DFT results

Compound	Symmetry	System	Theory	Remark	Result
bismuth oxysulphide	Pnnm	uniaxial strain ∥ [001]: +1%	HSE06 hybrid DFT	-	lowest ω$_{opt}$(Γ) (< 0 if imaginary) -30.85 cm-1
Sb$_{3}$Se$_{2}$	R$\bar{3}$m	-	PET-OMAD-S (machine-learned potential)	without LO-TO splitting	maximum zone-center phonon frequency (no LO-TO splitting) 196 cm-1